Calculations on the intermediate in the aqueous cleavage of the Si-Sb bond of SiH2(OH)-SbH2 (a cluster model of antimony-doped silicon) by OH⁻ with N(CH3)4⁺ (3 further explicit waters, etchant at 1 mol/L, its parts already together, direct path with no adduct; at this point: with the bond broken and a new group on the center) with B3LYP-D4/C-PCM yield a Si–Sb_LG distance (LG: leaving group) of 4.472 angstrom.